Calculated properties

When trigonal In6As3Sb2P in P31m is calculated with PBEsol0 (remark: doubtful: it includes the strain energy of another functional's geometry), the energy of mixing from In2AsSb and In2AsP in the P3m1 structure is -1.320 meV/atom.